DFT results

When NiMnF6 (R-3, #148) is calculated with r²SCAN, the calculated smallest direct gap is 2.27 eV.